rev-vdW-DF2 predicts that the band of the rock of CH3 bonded to Si (mixed with the rock of CH3 bonded to Ru and Si; one mode per cell) at the reacting site after the step SiHMe3 → SiMe3* + H* on bare Ru(0001) surface (in-plane cell area of 1.0 nm²) (remark: such values missed their lab check in r2SCAN+rVV10; the product may have lower forms) has a harmonic frequency ω of 804 1/cm.
HSE06 ΔSCF on r²SCAN+rVV10 geometries gives a surface Ga atom (bonded to 3 O, and to O of the adsorbate; 0.4 Å below the adsorbate-free surface's top heavy atom) beside intact adsorbed HCOOH on bare β-Ga2O3 (010) surface (areal coverage of 0.73 per square nanometer) (remark: its lab check passed, but had no case like this; the surface is metastable, as it has a lower form; at best metastable, as a reacted form is lower; a bond of the surface opens) a Ga 2p3/2 chemical shift referenced to the substrate's own Ga 2p3/2 line of 0.25 eV.
HSE06-D3(BJ)//r²SCAN+rVV10 with a ωB97M-V cluster correction gives the etch step (*N)2SiF2 + HF(g) + HF(g) → (*N)SiF3 + *NH + HF(g) (HF breaking the Si-N back bond, with a second HF as the proton's relay; once the site has reacted with 1 HF) on a-Si3N4 with 4.3 NH2/nm² and 4.3 NH/nm² (Si center, neighbors before reaction F (1.59 Å), F (1.61 Å), N (1.73 Å) and N (1.75 Å), scission of the 1.73 Å bond, 1.16 nm² cell) (remark: r2SCAN+rVV10 missed its lab check on barriers; a higher saddle may lie on the way; a proton is already shared or passed in the adsorbed state; its edge-sharing tetrahedra may be unusually reactive; one patch of a glass that a learned potential made; one site of one small amorphous model; the surface is metastable, as it has a lower form) an energy barrier from the adsorbed reactants to the transition state of 1.55 eV and an overall E_a (max. rise from any state to a later one, incl. desorption) of 1.55 eV.
LAK on r²SCAN geometries gives an O atom (bonded to 1 In and 2 Ga; 2.95 Å from the defect) at an O vacancy (charge 0; the missing O was bonded to 3 Ga; nearest metals Ga at 1.2 Å, Ga at 1.7 Å, Ga at 3.0 Å, Zn at 3.1 Å and Ga at 3.5 Å) in amorphous In-Ga-Zn oxide (In:Ga:Zn = 1:4:1) (remark: such values missed their lab check; a learned potential made the glass) a ¹⁷O C_Q of 2.50 MHz.
DFT (r2SCAN) gives a bismuth dopant on an aluminum site in alpha-Al2O3 (total spin moment of 1 μB in the -1 charge state and 0 μB in the -2 charge state) a mass-weighted atomic displacement between the relaxed -1 and -2 charge states of 2.76 amu^½ Å and a maximum ionic displacement between the -1 and -2 charge states of 0.26 angstrom.
HISS gives a strontium dopant on a hafnium site in HfO2 (Pca21) (total spin moment of 1 μB in the +1 charge state and 0 μB in the 0 charge state) (remark: the same atoms are lower as another defect; such barriers missed their lab check, and real ones can be far lower) a classical h⁺ capture barrier (CCD curve crossing, q_initial = 0) of 0.01 eV and a ΔE_b for h⁺ capture (Marcus), initial charge state 0 of 0.01 eV.
DFT (r2SCAN) predicts that Tc on Si's site in alpha-quartz SiO2 (P3221) (net spin 2 μB at charge +1 and 1 μB at charge 0) (remark: the spin is unsure) has a mass-weighted atomic displacement between the relaxed +1 and 0 charge states of 3.11 amu^½ Å and a maximum ionic displacement between the +1 and 0 charge states of 0.37 angstrom.
ωB97X-D3(BJ) gives gaseous AsCl2(NiPr2)⁺ (doublet, cation of: dichloro(diisopropylamino)arsine) (remark: the ion is at best metastable) an As–Cl distance (center to ligand) of 2.132 angstrom, an internuclear separation R(As–N) of 1.958 angstrom, a chlorine–arsenic–chlorine angle of 101 deg and a chlorine–arsenic–nitrogen angle of 94 deg.
DD-r²SCAN + one-dimensional multiphonon theory with HSE06 coupling gives the gallium vacancy paired with a tungsten dopant on an indium site in InGaZnO4 (P2/m) (cation-ordered model, 6-fold O-coordinated In site, mean neighbour distance 2.19 Å, spin moment 1 μB at charge +1 and 0 μB at charge 0, higher-energy local minimum at charge +1) (remark: the same atoms are lower as another defect; other routes probably dominate; such values missed their lab check badly, and real capture can be far faster) a direct MPE electron capture cross section at 300 K (initial charge +1) of 1.8e-18 cm².
RPBE on r²SCAN geometries predicts that B substituting for Ru in amorphous Ru80P20 (site-averaged) (remark: not checked against measurements; a learned potential made the glass) has a ΔE_sub, reference: bulk B, bulk Ru of 0.20 eV.
DFT (r2SCAN) predicts that an O atom (bonded to 1 In, 1 Ga and 1 Zn; 3.01 Å from the defect) at an O vacancy with one H 3.9 Å away (charge -1; as H on metal; the missing O was bonded to 1 In, 2 Ga and 1 Zn; the metals nearest to the vacant site are Zn at 1.5 Å, Ga at 1.8 Å, Ga at 2.1 Å, Zn at 2.6 Å and In at 3.6 Å) in amorphous In-Ga-Zn oxide (In:Ga:Zn = 2:3:1) (remark: not checked against measurements; a learned potential made the glass; metals trap two of the electrons, and in HSE06 such forms are almost never as stable as charge +1; without the cell's charged background, about 0.2 eV higher per unit of positive charge; with the core hole its sign may differ) has an initial-state chemical shift of the O 1s binding energy from its mean in the defect-free film of -0.50 eV and an O 1s binding energy shift in the initial-state approximation, relative to the same atom without the defect of -0.18 eV.
HSE06 at r²SCAN's lattice gives N on P's site next to a vacancy of P in zinc-blende GaP (F-43m) (charge -1, C1 symmetry, local vibrational mode: the highest of 3) a harmonic wavenumber for a supercell of 64 lattice sites with single-k-point sampling of 517 1/cm.
DFT (r2SCAN) predicts that a gallium dopant on a hafnium site paired with a carbon dopant on an oxygen site in ordered Hf0.5Zr0.5O2 (Pc) (polar orthorhombic phase, Hf and Zr in alternate (001) planes, charge +1, at a 4-fold site of O, C1 symmetry, atom: the defect's C, with 2 O, 1 Ga and 2 Zr as neighbours) has a single-atom spring constant k_max along the stiffest direction with all other atoms clamped of 30.8 eV/Å², an intermediate principal value of the onsite force-constant tensor Φ_ii (all other atoms clamped) of 20.7 eV/Å² and a smallest eigenvalue of the on-site force-constant matrix with all other atoms held fixed of 15.3 eV/Å².
harmonic transition-state theory on rev-vdW-DF2 predicts that the reaction cyclo[CCHCHCHCHCH]* → cyclo[CCCHCHCHCH]* + H* on Si/Ti-terminated Ti5Si3(0001) (remark: this method missed its lab check on barriers; the program warned about an electronic state) has a decadic logarithm of the forward rate coefficient in s⁻¹ at 200 °C of 8.2, a decadic logarithm of the forward rate coefficient in s⁻¹ at 300 °C of 9.1, a decadic logarithm of the forward rate coefficient in s⁻¹ at 400 °C of 9.7 and a log10 of the backward rate constant in site⁻¹ s⁻¹ at 300 °C and unit coverages of -4.9.
harmonic transition-state theory on RPBE//rev-vdW-DF2 predicts that the dissociation of adsorbed OCCH2CC(O)O into adsorbed CCH2CC(O)O and O on Ir(100) has a decadic logarithm of the forward rate coefficient in s⁻¹ at 200 °C of -0.6, a decadic logarithm of the forward rate coefficient in s⁻¹ at 300 °C of 1.6, a decadic logarithm of the forward rate coefficient in s⁻¹ at 400 °C of 3.2 and a log10 of the backward rate constant in site⁻¹ s⁻¹ at 300 °C and unit coverages of 3.1.
RPBE gives InAs (F-43m) (constant hydrostatic P = −2 GPa, (111)[11-2] shear, other σ_ij relaxed, stress and strain referenced to the state under P alone) a true stress in shear at 1.4% strain of 0.26 GPa, a true stress in shear at 3.5% strain of 0.65 GPa, a true stress in shear at 7% strain of 1.22 GPa, a true stress in shear at 10.5% strain of 1.74 GPa, a true stress in shear at 14% strain of 2.18 GPa and a true stress in shear at 17.5% strain of 2.55 GPa.
RPBE predicts that a 3-atom Re cluster on the bare ZrN(100) surface (lowest total energy among the structures sampled, no cluster-surface reaction) (remark: the same calculation in r2SCAN+rVV10 missed its lab check) has an energy gain per atom on clustering of isolated adatoms (positive if clustering is favorable) of 1.05 eV, a detachment energy of one atom to an isolated adatom of 1.69 eV, an energy per atom relative to the bulk metal of 2.59 eV and an average binding energy per atom of the supported cluster, free-atom reference (positive = bound) of 4.46 eV.
ωB97M-V/SMD//B3LYP-D4 gives solution-phase oxidation of the Si-Si linkage of Si(OH)3-Si(SiH3)(GeH3)2 (a molecular cluster representing SiGe) by CH3C(O)OOH in water (3 additional explicit water molecules, 1 M etchant, stepwise oxidation) (remark: this method missed its lab check; in ωB97M-V/SMD it lies below a neighboring minimum, so is no barrier from that side) a Gibbs free energy of the second transition state (H transfer) relative to the separated reactants at 25 °C of 55.3 kJ mol⁻¹.
DFT (LDA) predicts that perovskite SrTiO3 with 1 Ga for Ti and 1 F for O in 8 formula units (lowest arrangement found, stress-free, space group Pm, pseudocubic axes a ≤ b ≤ c) (remark: the same calculation in r2SCAN+rVV10 missed its lab check; the cell is polar, so this may be a frozen ferroelectric's response; omits the quantum motion that keeps real SrTiO3 non-polar) has a c-axis soft-mode contribution normalized to the c-axis ionic dielectric constant of 0.18.
r²SCAN on r²SCAN+rVV10 geometries gives a surface W atom (bonded to H and 10 W, and to C and Al of the adsorbate; 0.1 Å above the adsorbate-free surface's top heavy atom) beside intact adsorbed AlMe3 on pristine W(110) (areal coverage of 0.88 per square nanometer) (remark: at best metastable, as a reacted form is lower) a W Bader charge (ground state) of -0.07 e and an atoms-in-molecules (AIM) charge on W with the core vacancy present and its charge counted of -0.68 e.
DFT (r2SCAN) predicts that antipolar Pbca-Hf0.5Zr0.5O2 with 6.25% of the host cations replaced by barium and 3.12% of the oxygen sites left vacant to compensate (epitaxially strained to the (001) plane of the polar phase at 0% biaxial strain, in its own lowest-energy orientation, single Hf15Zr15Ba2O62 SQS) (remark: not checked against measurements) has a calculated band gap (counting any defect levels) of 4.39 eV.
RPBE//r²SCAN+rVV10 gives the removal of one surface atom as Co(g) on initially bare CoSi2(111), ending in a Si-Co-Si trilayer, after adsorbing 0.9 Br per nm² (1.10 nm² cell) (remark: not checked against measurements; an upper bound) a lowest removal energy found among the sites, with any ligands supplied by the surface of 5.46 eV.
r²SCAN+rVV10 gives one He atom in amorphous-phase GeSe2 (single-cell bottleneck, center-to-nearest-atom distance 2.58 Å in the pristine glass, closest approach 2.72 Å between He and Se) (remark: a learned potential made the glass) a hop distance over the barrier of 4.8 angstrom, a net displacement of the most displaced host atom in the barrier-crossing event of 0.3 angstrom, an E_m of that single hop from its higher-energy site (coarser settings) of 0.17 eV and an activation energy for that single hop out of the deeper well (coarser computational settings) of 0.25 eV.
rev-vdW-DF2 gives V_S–F_S vacancy–substitution complex, coplanar, in isolated monolayer 2H-WS2 a ground-state charge for electron chemical potential at midgap of 0.00 e.
r²SCAN+rVV10 on rev-vdW-DF2 geometries predicts that an ordered monolayer of the thiol C11H22S (R-SH → RS* + ½ H2, R = undec-10-enyl) on pristine Co(0001) (coverage 5.44 molecules nm⁻², 2 per surface cell) (remark: this kind of calculation missed its lab check; such changes were mostly too negative) has an overlayer-induced change in work function ΔW of -1.36 eV.
DFT (r2SCAN) predicts that interstitial H paired with Cu substituting for Mo in Mo (Im-3m) (supercell size: 108 sites) has a pair separation r(Cu–H) for the most stable structure identified of 1.68 angstrom.
DFT (r2SCAN) predicts that cubic BN (F-43m) with Cd on 6.25% of the B sites (5.3×10²¹ cm⁻³) (periodic array of neutral dopants, at the undoped r2SCAN lattice, no spin-orbit coupling) (remark: not checked against measurements; its carriers are neither clearly free nor bound; the valence band edge is ill-defined) has an energy of the lowest majority-spin VBM-derived level relative to the undoped VBM of -0.886 eV, a spectral weight of the lowest component of the split valence band maximum in the majority-spin channel of 44 %, a majority-spin VB edge shift (doped − undoped), second-lowest split level of 0.617 eV and a share of the valence-band-edge spectral weight in its second-lowest split component (majority spin) of 42 %.
ωB97M-V/SMD//B3LYP-D4 with 12 explicit outer waters predicts that the solution-phase equilibrium C2H3O2⁻ + [Cr(C2H3O2)(H2O)5]²⁺ ⇌ [Cr(C2H3O2)2(H2O)4]⁺ + H2O (solvent: water) (ligand, in any protonation state: acetate) (remark: this method missed its lab check; the method's mean absolute error on like measurements is 2.5 log units) has a base-10 logarithm of the binding constant K at 25 °C of 3.5 and a standard Gibbs free energy of reaction at 25 °C of -19.8 kJ mol⁻¹.
DFT-PBEsol predicts that a TiO2/HfO2 superlattice (anatase structure, (100) orientation) (alternating 2 and 2 cation layers, stress-free, SG P2/c, directions along the undistorted anatase axes) (remark: the same calculation in r2SCAN+rVV10 missed its lab check; functionals give different space groups) has a soft-mode frequency along the a axis of 240 1/cm, a frequency of the soft mode polarized along b of 76 1/cm, a polar soft-mode frequency ω_SM along c of 177 1/cm, a relative weight of the soft mode in the phonon part of the permittivity (E ∥ a) of 0.44, a soft-mode dielectric strength normalised to the sum over all polar phonons (E ∥ b) of 0.21 and a c-axis soft-mode contribution normalized to the c-axis ionic dielectric constant of 0.26.
CCSD(T)//ωB97X-D3(BJ) predicts that the gas-phase protolysis NbCl5 + CH3C(O)OH → Nb(CH3C(O)O)Cl4 + HCl (remark: the same calculation in ωB97M-V missed its lab check on activation energies; its basis overbinds saddles with such heavy atoms, so the barrier is probably too low) has an enthalpic barrier at 298 K from infinitely separated reactants along the singlet reaction path of -8.8 kJ mol⁻¹.
RPBE//rev-vdW-DF2 gives the dissociation of adsorbed CH2N into adsorbed HCN and H on Pt(111) an activation barrier relative to the adsorbed reactant of 1.11 eV.
ωB97M-V/SMD//B3LYP-D4 gives the third intermediate in the aqueous cleavage of the Zr-O bond of Zr(OSiH3)2(OH)-OSiH3 (a cluster model of a silicate of Zr) by H2O2 (keeping its O-O bond) (3 further explicit waters, etchant at 1 mol/L, a path on which the metal first binds the new group; at this point: with the bond whole and a new group other than water on the metal) a Wiberg bond order between the central Zr and the leaving O of 0.28, an IAO atomic charge at the Zr centre of 1.65 e and an IAO partial charge of the leaving oxygen atom of -0.85 e.